Simulation summary

formula  space group  theory  result
Zr2Pt4Zn3  C2/m  DFT (r2SCAN)  intensity reflection coefficient at 450 nm 50 %; intensity reflection coefficient at 550 nm 51 %; intensity reflection coefficient at 633 nm 57 %; intensity reflection coefficient at 650 nm 57 %
TaTi2Hf  P4/mmm  DFT (r2SCAN)  density of states at the Fermi level with spin-orbit coupling 0.91 per eV per atom; cohesive energy E_c including the spin-orbit interaction 5.66 eV per atom